formula & case & method & remark & length of the shortest bond between central As and ligand Cl [angstrom] & longest As(center)–Cl(ligand) distance [angstrom] & d(As–N) [angstrom] & angle Cl-As-Cl [deg] & minimum bond angle θ(Cl–As–N) [deg] & largest chlorine–arsenic–nitrogen bond angle [deg] \\
\hline
gaseous AsCl2(NEt2)⁺ & doublet, cation of: dichloro(diethylamino)arsine & ωB97X-D3(BJ) & the ion is at best metastable & 2.122 & 2.136 & 1.951 & 101 & 92 & 98 \\